DFT results

HfZrO4 (space group Pc), Al on Zr's site next to Y on Hf's site, polar orthorhombic phase, Hf and Zr in alternate (001) planes, charge -2, atom: Y with 7 O at 2.14 to 2.41 Å, part of the defect / r2SCAN meta-GGA / QTAIM atomic charge of Y in the ground state 2.24 e
Nb2N (space group P-31m), Y on the Nb site / r2SCAN meta-GGA / q_Bader(Y) 1.48 e / atomic magnetic moment of yttrium 0 μB / trace of the relaxation volume tensor 6.8 Å3 / minimum Y-N distance 2.27 angstrom
AlOs (space group Pm-3m), Y diffusion by exchange with a vacancy, substitutional on the Al site, paired with V_Al / r2SCAN meta-GGA (remark: in the lowest pair an atom of Os has filled the Al vacancy and left its own site empty) / net atomic charge of Y from Bader analysis, lowest-energy state 1.51 e / magnetic moment of Y in the lowest-energy state 0 μB / relaxation volume in the lowest-energy state 10.6 Å3 / closest Y-Os contact in the lowest-energy structure 2.70 angstrom / closest Y-Al contact in the lowest-energy structure 2.94 angstrom